First-principles data

Within r²SCAN, C$_6$PbSi$_2$Ti$_9$ in P6$_3$/mcm is found to have a critical shear strain γ$_c$ at peak stress of 10 % and a τ$_{ideal}$ on (001) along [100] of 9.9 GPa.
AlB$_2$Rh$_5$Sc$_2$ in P4/mbm was studied in r²SCAN, where its critical shear strain γ$_c$ at peak stress equals 25 % and its τ$_{ideal}$ on (001) along [100] equals 17.6 GPa.